{"formula": "(0001)-oriented wurtzite Ga0.67Sc0.33N between short-circuited tantalum-terminated TaN(111) electrodes", "case": "8 cation planes thick, ordered alloy with zigzag chains of the rarer cation, rock-salt TaN strained to fit the film, single domain, at the interface that the polarization points toward", "xc": "r2SCAN+rVV10", "remark": "not checked against measurements; the electrode is strained by up to 6.5%; an interface reacted; the film reconstructed here", "number of contacts per unit area between film N and electrode Ta atoms [per nm²]": 31.7, "shortest N(film)–Ta(electrode) distance [Å]": 1.99, "average N(film)–Ta(electrode) contact distance [Å]": 2.17, "number of contacts per unit area between film Ga and electrode Ta atoms [per nm²]": 7.0, "shortest Ga(film)–Ta(electrode) distance [Å]": 2.87, "average Ga(film)–Ta(electrode) contact distance [Å]": 3.11}
{"formula": "a-InGaZnO (In:Ga:Zn = 4:2:3)", "case": "O atom (bonded to 1 In and 2 Zn; 3.96 Å from the defect) at an O vacancy (charge 0; the missing O was bonded to 1 In, 1 Ga and 1 Zn; nearest metals Ga at 1.6 Å, Zn at 1.7 Å, In at 2.3 Å, In at 3.0 Å and Zn at 3.1 Å)", "xc": "r²SCAN", "remark": "not checked against measurements; a learned potential made the glass; with the core hole its sign may differ", "O 1s BE shift (initial state only) vs. mean O BE of the defect-free film [eV]": -0.28, "defect-induced initial-state shift in the O 1s binding energy of the same atom [eV]": 0.04}
{"formula": "substitutional K on the Ta site in amorphous Ta2N", "case": "averaged over sites", "xc": "r²SCAN", "remark": "not checked against measurements; a learned potential made the glass", "substitution energy relative to bulk K and bulk Ta [eV]": 3.92}
{"formula": "amorphous In-Ga-Zn oxide (In:Ga:Zn = 2:2:1)", "case": "O atom (bonded to 3 In and 1 Ga at 1.83 to 2.61 Å), defect-free, quenched sample 4", "xc": "r²SCAN", "remark": "such values missed their lab check; a learned potential made the glass; the sign means little, as η is near 1", "¹⁷O quadrupolar coupling constant C_Q [MHz]": -2.71, "electric-field-gradient (EFG) asymmetry η": 0.99}
{"formula": "amorphous InGaZnO4 (cooled at 270 K/ps)", "case": "Zn atom (bonded to 4 O; 3.93 Å from the defect) at interstitial H (charge -1; as a hydroxyl; nearest metals Zn at 2.6 Å, In at 2.6 Å, In at 2.7 Å, Ga at 3.0 Å and In at 3.4 Å)", "xc": "r²SCAN", "remark": "such values missed their lab check; a learned potential made the glass; metals trap two of the electrons, and in HSE06 such forms are almost never as stable as charge +1", "C_Q (e²qQ/h) of ⁶⁷Zn [MHz]": 43.0, "electric-field-gradient (EFG) asymmetry η": 0.48}
{"formula": "HBr/Si(100) at a coverage of 5.1 HBr per nm² (starting from the clean p(2×2) buckled-dimer surface)", "case": "recoil ejection of Br from the surface, single recoil event of 5.062 eV, outermost Br knocked outward at 0° to the surface normal, 1 Br-Si bond to the substrate, 1.18 nm² supercell at 0 K", "xc": "r2SCAN molecular dynamics", "out-of-plane kinetic energy of the bromine atom at 16.19 fs [eV]": 4.14, "out-of-plane kinetic energy of the bromine atom at 33.79 fs [eV]": 2.95, "out-of-plane kinetic energy of the bromine atom at 53.59 fs [eV]": 1.97, "out-of-plane kinetic energy of the bromine atom at 79.99 fs [eV]": 1.10, "out-of-plane kinetic energy of the bromine atom at 112.99 fs [eV]": 0.73}
{"formula": "gas-phase ion-pair formation e⁻ + Ti(vinyl)(OMe)3 → Ti(vinyl)(OMe)2⁺ (rearranged) + OCH3⁻ + e⁻", "xc": "B2GP-PLYP-D3(BJ)//ωB97X-D3(BJ)", "remark": "not checked against measurements", "thermochemical threshold Eth(0 K) [eV]": 9.10}
{"formula": "gas-phase ion-pair formation e⁻ + HfPhCl3 → HfPhCl2⁺ (rearranged) + Cl⁻ + e⁻", "xc": "ωB97M-V//ωB97X-D3(BJ)", "remark": "not checked against measurements", "thermochemical threshold Eth(0 K) [eV]": 8.44}
{"formula": "low-density amorphous SiO2", "case": "one Cl2 molecule, at the transition state in the bottleneck of one simulation cell, within a ring of 10 Si and 10 O, centered 2.78 Å from the nearest atom of the unperturbed glass, shortest contact Cl···O 2.86 Å", "xc": "r2SCAN+rVV10", "remark": "the glass is a bond-switching model", "maximum guest harmonic frequency in the frozen-host approximation [cm⁻¹]": 550, "2nd highest harmonic vibrational wavenumber of the guest in the rigid glass [cm⁻¹]": 180, "3rd highest harmonic frequency of the guest (host atoms fixed) [cm⁻¹]": 80, "rigid-host harmonic frequency ω of guest mode 4 (in descending order of frequency) [cm⁻¹]": 50, "rigid-host harmonic frequency ω of guest mode 5 (in descending order of frequency) [cm⁻¹]": 50}
{"formula": "alpha-Al2O3", "sg": "R-3c", "case": "La on Al's site, neutral, La relaxed off the site, 1e20 defects/cm³, averaged over directions", "xc": "PBEsol (partly with r2SCAN force constants) + T-matrix and Boltzmann transport", "remark": "the same calculation in r2SCAN missed its lab check; may not be converged in the phonon mesh", "lattice thermal conductivity (T = 300 K, boundary mean free path Λb = 20 nm) [W/(m K)]": 9.96, "lattice thermal conductivity (T = 300 K, boundary mean free path Λb = 100 nm) [W/(m K)]": 14.8, "lattice thermal conductivity (T = 300 K, boundary mean free path Λb = 1000 nm) [W/(m K)]": 20.5}
{"formula": "individual Ta atom on the (100) surface of Cu", "xc": "RPBE", "remark": "the same calculation in r2SCAN+rVV10 missed its lab check on barriers; functionals disagree on its spin", "hopping barrier along the easiest diffusion direction [eV]": 0.719, "Ea (exchange mechanism, adatom with surface atom) [eV]": 0.430}
{"formula": "Ni ad-cluster of 4 atoms on a freestanding MoS2 sheet one layer thick, lacking one in 16 of its top S atoms", "case": "energetically best arrangement flat on the substrate", "xc": "r2SCAN+rVV10", "shortest intracluster Ni–Ni distance [Å]": 2.40, "shortest interatomic distance to S in the surface [Å]": 2.08, "Bader net charge on the supported cluster (positive = electron-deficient) [e]": 0.39, "Σm_Hirshfeld over the cluster atoms (spin only) [μ_B]": 0.0, "adhesion energy relative to the free cluster frozen in its supported geometry (positive = bound) [eV]": 7.99}
{"formula": "Ru single atom + 2 V_Se2 (adjacent columns) in free-standing 1H-MoSe2 monolayer", "xc": "rev-vdW-DF2 on r2SCAN+rVV10 geometries", "remark": "not checked against measurements; leaving the opening costs more", "barrier to cross the sheet from its most stable binding site [eV]": 0.87}
{"formula": "O vacancy near the interface of a SiO2 layer on top of Si3N4", "case": "at a depth of 4.1 Å in amorphous SiO2 from interface 2, 2-fold coordinated by Si", "xc": "TASK", "remark": "one site in one model; a metastable level in HSE06; the same calculation in HSE06 missed its lab check", "Et − Ev (+1/0), a-Si3N4 [eV]": 1.28}
{"formula": "dissociation of gas-phase TaCl3(NH2)⁺ into TaCl2(NH2)⁺ and Cl", "xc": "ωB97M-V//ωB97X-D3(BJ)", "remark": "not checked against measurements", "E_diss at 0 K [eV]": 4.61}
{"formula": "wurtzite GaN", "sg": "P63mc", "case": "Ir on Ga's site, net spin 0 μB at charge +2 and 1 μB at charge +1", "xc": "DD-r2SCAN + one-dimensional multiphonon theory with HSE06 coupling", "remark": "such values missed their lab check badly, and real capture can be far faster", "direct multiphonon-emission cross section for valence-band hole capture at room temperature, q = +1 [cm²]": 3.9e-20}
{"formula": "CoSi (cobalt silicide)", "sg": "P2_13, No. 198", "case": "0.2 at.% Co-rich", "xc": "RPBE + dilute-defect thermodynamics", "remark": "the same calculation in r2SCAN missed its lab check on diffusion in compounds; a lower path may exist", "Q_eff for diffusion via divacancies at 300 °C, E_f + Em [eV]": 3.71}
{"formula": "a-InGaZnO (In:Ga:Zn = 1:3:2)", "case": "Ga atom (bonded to 4 O; 3.21 Å from the defect) at interstitial H (charge -1; as H on metal; nearest metals Zn at 1.8 Å, In at 1.9 Å, Ga at 2.7 Å, In at 3.2 Å and Ga at 3.2 Å)", "xc": "HSE06 on r2SCAN geometries", "remark": "such values missed their lab check; a learned potential made the glass; usually not the lowest form at this charge", "⁷¹Ga QCC (C_Q) [MHz]": -16.9}
{"formula": "CH3NHCCH2(a) → CH2CNHCH2(a) + H(a) on the Rh(111) facet", "xc": "harmonic transition-state theory on RPBE//rev-vdW-DF2", "log10 of the forward rate coefficient in s⁻¹ at 200 °C": 6.8, "log10 of the forward rate coefficient in s⁻¹ at 300 °C": 8.0, "log10 of the forward rate coefficient in s⁻¹ at 400 °C": 8.8, "log10 of the reverse reaction rate per site in s⁻¹ at unit coverages and 300 °C": 7.8}
{"formula": "adsorbed AlHF on Al/Rh-terminated RhAl(110)", "xc": "rev-vdW-DF2", "remark": "this method missed its lab check; a bond is so stretched that an adsorbate may be little more than its pieces", "formation energy with respect to solid Al and gas-phase HF [eV]": -3.18}
{"formula": "Al", "sg": "Fm-3m, No. 225", "case": "freestanding [110]-oriented nanowire, 1.28 nm in diameter,, periodic cell of 23 atoms, current parallel to the wire, at 300 K", "xc": "r²SCAN", "remark": "not checked against measurements", "ballistic-limit conductance (chemical potential shift Δμ = -0.2 eV) [G₀]": 22.6, "ballistic-limit conductance (chemical potential shift Δμ = -0.1 eV) [G₀]": 22.3, "ballistic-limit conductance (chemical potential shift Δμ = +0.1 eV) [G₀]": 22.7, "ballistic-limit conductance (chemical potential shift Δμ = +0.2 eV) [G₀]": 25.7}
{"formula": "aqueous cleavage of the Si-Si bond of Si(OSiH3)2(SiH3)-SiH3 (a cluster model of silicon under its native oxide) by HF", "case": "plus 3 explicit H2O, etchant conc. 1 M, proceeding associatively", "xc": "PBE0-D3(BJ)/SMD//B3LYP-D4", "remark": "this method missed its lab check", "Gibbs energy of activation at 25 °C taken as the largest increase from the reactants or any preceding minimum [kJ mol⁻¹]": 83.8, "decadic logarithm of the Eyring–Polanyi rate per bond in s⁻¹ at 25 °C with etchant at 1 mol dm⁻³": -1.9}
{"formula": "gas-phase dissociative ionization e⁻ + CoCl2(NHMe2) → CoCl2 + HNMe2⁺ + 2 e⁻", "xc": "B2GP-PLYP-D3(BJ)//ωB97X-D3(BJ)", "remark": "not checked against measurements", "thermochemical threshold Eth(0 K) [eV]": 9.53}
{"formula": "NH on a (2×2)-O overlayer at hcp hollows on Ru(0001), θ_O = 1/4 ML", "case": "intact molecule, surface coverage 0.99 nm^-2", "xc": "RPBE", "d_min(N_ads-Ru_surf) [Å]": 2.01}